1. Zn2BaSi2 (No. 164): HSE06 DOS within ~0.2 eV of EF 0.513 states/eV per atom
2. AlCa3 (No. 123), lattice parameters set to Ca3Mg values: PBEsol (remark: doubtful) DOS within ~0.2 eV of EF 1.363 states/eV per atom